r2SCAN+rVV10 run on Nb_2/MgO(100) (clean surface), energetically best arrangement flat on the substrate finished: minimum Nb–Nb distance within the cluster = 2.13 Å, nearest-neighbor distance to a surface O atom = 2.23 Å, sum of the Bader charges of the cluster atoms = -0.05 e, cluster net spin magnetic moment from Hirshfeld analysis = 0.0 Bohr magnetons, adhesion energy from a single-point free-cluster reference at the supported geometry (positive if bound) = 2.84 eV
HSE06 + transition-state theory with r2SCAN prefactors run on hydrogen interstitial defect in a-In-Ga-O, In/Ga = 1/2, structure 2, 180 atoms per cell (remark: a learned potential made the glass; the activation energy is too high, to judge by measurements) finished: log₁₀ D_eff (cm² s⁻¹) at 100 °C, accounting for trapping in charge state -1, with the Fermi level at the conduction-band minimum = -16.8, log₁₀ D_eff (cm² s⁻¹) at 200 °C, accounting for trapping in charge state -1, with the Fermi level at the conduction-band minimum = -13.6, log₁₀ D_eff (cm² s⁻¹) at 300 °C, accounting for trapping in charge state -1, with the Fermi level at the conduction-band minimum = -11.6, log₁₀ D_eff (cm² s⁻¹) at 400 °C, accounting for trapping in charge state -1, with the Fermi level at the conduction-band minimum = -10.2
HSE06-D3(BJ)//r2SCAN+rVV10 with a ωB97M-V cluster correction run on (0001)-oriented beta-Si3N4 with surface concentrations of 6.0 NH2/nm2 and 6.0 NH/nm2, reaction N-H* + Sn(iPr)(NMe2)3 → N-Sn(iPr)(NMe2)2* + HNMe2 (first ligand exchange), 1.50 nm² surface cell (remark: not checked against measurements; includes a rearrangement after desorption) finished: energy cost of releasing the product molecule from the surface into the gas phase = -0.52 eV
r2SCAN ΔSCF on r2SCAN+rVV10 geometries run on bare wurtzite ZnO(10-10), surface Zn atom (bonded to 3 O, and to Cl of the adsorbate; level with the adsorbate-free surface's top heavy atom) beside reacted SiMe3Cl (split into C3H9Si (on O) and Cl (on Zn)), coverage 0.75 per nm² (remark: its lab check passed, but had no case like this; its calibration, in a metal, may not carry over; other products may be lower) finished: Zn 2p3/2 core-level binding energy (CLBE, from the surface's pre-adsorption vacuum level, aligned to one measured peak) = 1026.40 eV